transition-state theory on HSE06-D3(BJ)//r2SCAN+rVV10 run on clean silicon (001) surface with a 2×1 reconstruction, reaction SnH4(g) → SnH3* + H* (dissociative adsorption) at neighbouring atoms of two dimers in one row (bare Si and bare Si), 2.36 nm² cell (remark: r2SCAN+rVV10 missed its lab check on barriers; a barrierless path may exist; a state with two lone dangling bonds may have a lower, spin-polarized form) finished: log10 of the rate constant in s⁻¹ from the adsorbed state at 400 °C = 11.1, log10 of the rate constant in s⁻¹ from the adsorbed state at 600 °C = 11.3, log10 of the rate constant in s⁻¹ from the adsorbed state at 800 °C = 11.4, log10 of the rate constant in s⁻¹ from the adsorbed state at 1000 °C = 11.5
transition-state theory on r2SCAN+rVV10 run on clean silicon (001) surface with a 2×1 reconstruction, reaction AsH3(g) → AsH2* + H* (dissociative adsorption; AsH2 goes to the Si atom and H to the C atom) at the two atoms of one dimer (bare Si and bare C), 2.36 nm² cell (remark: this method missed its lab check on barriers) finished: log10 of the rate constant in s⁻¹ from the adsorbed state at 800 °C = 9.9, log10 of the rate constant in s⁻¹ from the adsorbed state at 1000 °C = 10.4
transition-state theory on HSE06-D3(BJ)//r2SCAN+rVV10 run on β-phase Si3N4 (10-10) surface functionalized with NH2 at 4.5 groups/nm² and NH at 4.5 groups/nm², etch step (*N)3Si(NH2) + HF(g) + HF(g) → (*N)2SiF(NH2) + *NH + HF(g) (HF breaking the Si-N back bond, with a second HF as the proton's relay), 1.32 nm² cell (remark: r2SCAN+rVV10 missed its lab check on barriers; a higher saddle may lie on the way; a lower adsorbed state, with the proton already passed, may exist; a lower path may exist; a proton is already shared or passed in the adsorbed state; the saddle covers only a later part of the step) finished: log10 of the rate constant in s⁻¹ for reaction from the adsorbed state at 25 °C = -23.1, log10 of the rate constant in s⁻¹ for reaction from the adsorbed state at 250 °C = -7.5, log10 of the rate constant in s⁻¹ for reaction from the adsorbed state at 600 °C = 0.9
transition-state theory on r2SCAN+rVV10 run on α-cristobalite SiO2(101) with 4.9 single silanols per nm², reaction O-H* + Mn(EtCp)2 → O-Mn(EtCp)* + EtCpH (first ligand exchange), 1.63 nm² cell (remark: this method missed its lab check on barriers; a higher saddle may lie on the way; a spin crossing wasn't calculated; the products lie above the transition state) finished: log10 of the rate constant in s⁻¹ from the adsorbed state at 100 °C = 6.8, log10 of the rate constant in s⁻¹ from the adsorbed state at 200 °C = 8.3, log10 of the rate constant in s⁻¹ from the adsorbed state at 300 °C = 9.3, log10 of the rate constant in s⁻¹ from the adsorbed state at 400 °C = 10.0
transition-state theory on r2SCAN+rVV10 run on otherwise adsorbate-free Si0.5Ge0.5(001) 2×1 surface, epitaxially strained to Si (−2.0%), reaction SiH2* → SiH* + H* (decomposition of an adsorbed fragment; the group's H moves to a surface Ge atom that is bonded to its site) bridging neighbouring atoms of two dimers in one row (Si and Si), 2.36 nm² cell (remark: this method missed its lab check on barriers; one random arrangement of the alloy; the reference surface relaxed to a lower form) finished: log k (base 10, s⁻¹), 400 °C = 4.9, log k (base 10, s⁻¹), 600 °C = 6.8, log k (base 10, s⁻¹), 800 °C = 8.0, log k (base 10, s⁻¹), 1000 °C = 8.8
transition-state theory on rev-vdW-DF2//r2SCAN+rVV10 run on Ir(111) with a terrace Br density of 1.0 per nm², etch step *IrBr2 + *Br → IrBr3(g) (the Ir is an adatom, and takes Br from the terrace), 1.02 nm² cell (remark: not checked against measurements; a higher saddle may lie on the way; the products lie above the transition state) finished: base-10 logarithm of the rate constant over the barrier, in s⁻¹, at 25 °C = 9.5, base-10 logarithm of the rate constant over the barrier, in s⁻¹, at 250 °C = 11.0, base-10 logarithm of the rate constant over the barrier, in s⁻¹, at 600 °C = 11.7
transition-state theory on HSE06-D3(BJ)//r2SCAN+rVV10 run on clean (11-20) surface of GaN, reaction Al (adatom) + Ga (top layer) → Al (top layer) + Ga (adatom) (an adatom's exchange into the top layer), 1.14 nm² cell (remark: not checked against measurements; its electronic state is in doubt) finished: log k (base 10, s⁻¹), 700 °C = 5.7, log k (base 10, s⁻¹), 900 °C = 6.9, log k (base 10, s⁻¹), 1100 °C = 7.8
transition-state theory on HSE06-D3(BJ)//r2SCAN+rVV10 run on hydroxylated monoclinic HfO2(-111) bearing 2.3 μ1-OH, 2.3 bridging OH and 2.3 H2O per nm², etch step *Hf + *OH + HF(g) → *Hf-F + H2O(g) (HF turning OH into H2O), 1.31 nm² cell (remark: not checked against measurements; the products lie above the transition state) finished: log10 of the rate constant (s⁻¹) from the adsorbed state at 25 °C = 10.0, log10 of the rate constant (s⁻¹) from the adsorbed state at 250 °C = 11.0, log10 of the rate constant (s⁻¹) from the adsorbed state at 600 °C = 11.6
transition-state theory on r2SCAN+rVV10 run on AlN(10-10) surface with one NH2 bonded to each topmost Al atom and one H to each topmost N atom, reaction N-H* + GaMe3 → N-GaMe2* + CH4 (first ligand exchange), 0.93 nm² cell (remark: this method missed its lab check on barriers) finished: log10 of the rate constant (s⁻¹) for reaction from the adsorbed state at 100 °C = -4.4, log10 of the rate constant (s⁻¹) for reaction from the adsorbed state at 200 °C = -0.7, log10 of the rate constant (s⁻¹) for reaction from the adsorbed state at 300 °C = 1.6, log10 of the rate constant (s⁻¹) for reaction from the adsorbed state at 400 °C = 3.3
transition-state theory on rev-vdW-DF2//r2SCAN+rVV10 run on (010)-oriented β-Ga2O3 with a hydroxylated surface, 5.8 terminal and 5.8 bridge-bonded OH per nm², reaction O-GaMe2* + H2O → O-GaMe(OH)* + CH4 (co-reactant's ligand exchange; following O-H* + GaMe3 → O-GaMe2* + CH4; the grafted Ga is bonded to one O and one OH of the surface), 1.37 nm² cell (remark: r2SCAN+rVV10 missed its lab check on barriers) finished: log10 of the rate constant in s⁻¹ from the adsorbed state at 300 °C = 6.2, log10 of the rate constant in s⁻¹ from the adsorbed state at 400 °C = 7.1